1. gas-phase dissociative ionization e⁻ + Sn(OH)(dmap) → Sn(dmap)⁺ + OH + 2 e⁻, dmap: 1-dimethylamino-2-propoxo: r2SCAN-D4//ωB97X-D3(BJ) (remark: not checked against measurements) thermochemical threshold energy at 0 K 9.48 eV
2. amorphous HfAl$_2$O$_5$ network, reaction Al-O + HF → Al-F + H-O of one molecule with one Al-O bond, representative scissile bond of 1.84 Å, attacked Al center 6-fold coordinated by O, departing O 3-fold by Al, angled 98° and 105° from that bond: r2SCAN+rVV10 (remark: this method missed its lab check on reaction energies; a learned potential made the glass; other bonds change too; the search is unsure in glasses with a metal; the molecule splits at another bond first; the attacked bond doesn't fully break) reaction energy (from the free gas and the empty glass, negative if favourable) -0.32 eV
3. Si(110), with one H on each top Si atom, reaction Si-H* + MoO2Cl2 → Si-Cl* + MoHO2Cl, 1.25 nm² cell: HSE06-D3(BJ)//r2SCAN+rVV10 (remark: r2SCAN+rVV10 missed its lab check on barriers) activation barrier (from the adsorbed state) 1.26 eV, transition-state energy (relative to the separated reactants) 0.76 eV
4. (0001) surface of α-Al$_2$O$_3$ with 5.1 HF per nm² adsorbed on the clean surface, removal of one surface atom as H2O(g), periodic surface cell, 1.37 nm² in area: RPBE//r2SCAN+rVV10 (remark: not checked against measurements; a rebuilt layer, which a real surface needn't reach; an upper bound) removal energy (at the easiest site found, with any ligands taken from the surface) 1.62 eV
5. reaction cod* + O* → cyclo[CCH2CH2CHCHCH2CH2CH]* + OH* on Ir(111), cod: 1,5-cyclooctadiene: rev-vdW-DF2 (remark: this method missed its lab check) activation barrier from the separately adsorbed reactants 0.96 eV
6. the gas-phase dissociative ionization e⁻ + CoCl2(OMe2) → CoCl(OMe2)⁺ + Cl + 2 e⁻: B2GP-PLYP-D3(BJ)//ωB97X-D3(BJ) (remark: not checked against measurements) thermochemical threshold energy at 0 K 10.87 eV
7. capacitor at V = 0 (film: wurtzite Al$_{0.75}$Sc$_{0.25}$N (0001), both electrodes: TaN (111) with N termination), monodomain layer 8 cation planes thick, lower-fraction cation ordered into zigzag chains, abrupt junctions, B1-phase TaN strained to be commensurate with the layer, plane index rising toward the interface P points to: r2SCAN+rVV10 (remark: not checked against measurements; an electrode reconstructed) mean cation Bader charge in cation plane 1 2.27 e, mean cation Bader charge in cation plane 2 2.26 e, mean cation Bader charge in cation plane 3 2.26 e, mean cation Bader charge in cation plane 4 2.26 e, mean cation Bader charge in cation plane 5 2.26 e, mean cation Bader charge in cation plane 6 2.26 e
8. CF2 adsorbed on bare Cu(111), coverage 1.14 per nm², intact: rev-vdW-DF2 shortest bond from adsorbate C to surface Cu 2.01 Å
9. co-substituted antipolar Pbca-ZrO$_2$ with Ga at a cation fraction of 12.5% and F at an anion fraction of 6.25%, relaxed lattice parameters and positions (zero stress), one Zr$_{28}$Ga$_4$O$_{60}$F$_4$ SQS, no configurational averaging: r2SCAN (remark: not checked against measurements) shortest edge of the pseudocubic cell 5.033 Å, middle edge of the pseudocubic cell 5.090 Å, longest edge of the pseudocubic cell 5.254 Å
10. surface reaction CH$_3$CH$_2$OH_ads → CH$_2$CH$_2$OH_ads + H_ads on single-crystal Ru(0001): rev-vdW-DF2 (remark: this method missed its lab check) activation barrier from the adsorbed reactant 0.59 eV, energy of the transition state relative to the gas-phase reactant -0.24 eV
11. hydrolytic scission by liquid water of the silicon–nitrogen bond in SiH$_2$(NH$_2$)-NHSiH$_3$ (a cluster representing hydrogen-rich nitride or polysilazane), 3 additional explicit water molecules, pure water, associative mechanism: ωB97M-V/SMD//B3LYP-D4 (remark: this method missed its lab check; the change with temperature is unreliable; ωB97M-V's Si-N barriers are far below those from measured etch rates) Gibbs energy barrier at 80 °C (largest rise from the reactants or any minimum reached first) 91.9 kJ/mol, log10 of the Eyring rate per bond in s⁻¹ (80 °C, in pure water) -0.7, Gibbs energy barrier at 160 °C (largest rise from the reactants or any minimum reached first) 105.7 kJ/mol, log10 of the Eyring rate per bond in s⁻¹ (160 °C, in pure water) 0.2
12. gas-phase dissociative ionization e⁻ + SiMe2I2 → SiMeI2 + CH3⁺ + 2 e⁻: B2GP-PLYP-D3(BJ)//ωB97X-D3(BJ) (remark: not checked against measurements) thermochemical threshold energy at 0 K 13.46 eV